Calculated properties

Formula & Space group & System & Functional & Density of states within about 0.2 eV of the Fermi level [states/eV per atom] \\
\hline
Mg$_8$Pd$_2$Sn$_3$ & Cmmm, #65 & (100)-oriented surface, 4.3 Å slab & GGA-PBEsol & 0.333 \\